According to r²SCAN, Mn$_2$Co$_2$Ni$_5$ in C2/m has a cell parameter a of 10.79 Å, a b-axis length of 3.508 Å, a c-axis length of 5.675 Å, a crystal density of 8.484 g cm⁻³, an avg. NN distance r$_{NN}$ of 2.455 Å and a cell angle beta (conventional cell) of 108.2 degrees.